| Formula | Space group | Method | Remark | ΔE_mix vs. Immm Ba6Sr5Ca and Immm Ba6Sr5Mg [meV/atom] |
|---|---|---|---|---|
| Ba12Sr10CaMg | C2/m | r2SCAN | doubtful: the cell and its end members may not have kept one structure | 3.087 |